Simulation summary

ωB97X-D3(BJ) run on gas-phase protolysis Pt(CH3)2(cod) + H2O2 → Pt(CH3)(OOH)(cod) + CH4, cod: 1,5-cyclooctadiene finished: r(Pt–O) for the bond formed in the first product = 1.98 Å, Mayer's bond order for the new platinum-oxygen bond in the first-listed product = 0.72, Hirshfeld charge of Pt in the first product = 0.43 e, r(H–C) for the bond formed in the second product = 1.10 Å, BO_Mayer(H–C) of the new bond in product 2 = 1.00